amorphous In-Ga-Zn-O (In:Ga:Zn = 2:1:1), O atom (bonded to 3 In and 1 Zn; 3.20 Å from the defect) at interstitial H (charge +1; as a hydroxyl; nearest metals Ga at 2.3 Å, Zn at 2.5 Å, In at 2.7 Å, Ga at 2.7 Å and Zn at 2.8 Å); DFT (r2SCAN) (remark: not checked against measurements; a learned potential made the glass; without the cell's charged background, about 0.2 eV higher per unit of positive charge; with the core hole its sign may differ); initial-state O 1s core-level binding energy shift relative to the O average in the defect-free film: 0.22 eV; O 1s binding energy shift without final-state effects, relative to the same atom in the absence of the defect: 0.12 eV